We ran r2SCAN on Sr₂Ag₇ in R3̄m and found that its occupation n_4d per Ag atom is 9.9 and its DOS-weighted average of E − EF over occupied Ag 4d states is -4.96 eV. When La₅Pd₆ in Cmmm is calculated with r2SCAN, the occupation n_5d per La atom is 2.0, the DOS-weighted average of E − EF over occupied La 5d states is -2.22 eV, the occupation n_4f per La atom is 0.2, the DOS-weighted average of E − EF over occupied La 4f states is -2.29 eV, the occupation n_4d per Pd atom is 9.2 and the DOS-weighted average of E − EF over occupied Pd 4d states is -3.29 eV. When Rb₄Ba₂SnSb₄ in Cc is calculated with r2SCAN+rVV10, the occupation n_5p per Sn atom is 2.6, the occupation n_5s per Sb atom is 1.7, the band center ε_5s − E_VBM of occupied Sb states is -8.02 eV, the occupation n_5p per Sb atom is 4.5 and the band center ε_5p − E_VBM of occupied Sb states is -1.03 eV. When Cs₃LaBi₂Te₆ in C2/m is calculated with r2SCAN+rVV10, the occupation n_5p per Cs atom is 6.0, the band center ε_5p − E_VBM of occupied Cs states is -8.32 eV, the occupation n_5d per La atom is 1.8, the occupation n_4f per La atom is 0.2, the band center ε_4f − E_VBM of occupied La states is -0.46 eV and the occupation n_6s per Bi atom is 2.0. When La2RhZn4Ga3 in P-4m2 is calculated with r2SCAN, the occupation n_5d per La atom is 2.3, the DOS-weighted average of E − EF over occupied La 5d states is -2.32 eV, the occupation n_4f per La atom is 0.2, the DOS-weighted average of E − EF over occupied La 4f states is -1.53 eV, the occupation n_4d per Rh atom is 8.6 and the DOS-weighted average of E − EF over occupied Rh 4d states is -2.01 eV. We ran r2SCAN on Mn₂CoGe in P4/mmm and found that its occupation n_4p per Ge atom is 3.4 and its DOS-weighted average of E − EF over occupied Ge 4p states is -4.41 eV. We ran r2SCAN on K₂ZnPt₂O₆ in C2/m and found that its occupation n_3p per K atom is 5.9, its band center ε_3p − E_VBM of occupied K states is -12.87 eV, its occupation n_3d per Zn atom is 9.9, its band center ε_3d − E_VBM of occupied Zn states is -4.38 eV, its occupation n_5d per Pt atom is 7.7 and its band center ε_5d − E_VBM of occupied Pt states is -3.30 eV. We ran r2SCAN on RbKTl2O2 in Cm and found that its occupation n_4p per Rb atom is 5.9, its band center ε_4p − E_VBM of occupied Rb states is -11.07 eV, its occupation n_3p per K atom is 5.9, its band center ε_3p − E_VBM of occupied K states is -13.78 eV, its occupation n_6s per Tl atom is 1.5 and its band center ε_6s − E_VBM of occupied Tl states is -4.46 eV.